## wurtzite AlN (space group P63mc), Pt on Al's site, charge -2, spin 1/2, about C1 symmetry, nucleus: Al with 4 N at 1.88 to 1.89 Å, 5.08 Å from the atom with the most spin
DD-PBE0 on HSE06 geometries results
²⁷Al quadrupolar coupling constant: 0.21 MHz
atomic spin population (Voronoi partitioning): 0.003 electrons

## alpha-Al2O3 (space group R-3c), Sc on Al's site, charge -1, spin 1/2, about C1 symmetry, nucleus: Al with 6 O at 1.84 to 2.00 Å, 2.85 Å from the atom with the most spin
PBEsol on HSE06 geometries results
²⁷Al quadrupolar coupling constant: 2.17 MHz
atomic spin population (Voronoi partitioning): 0.005 electrons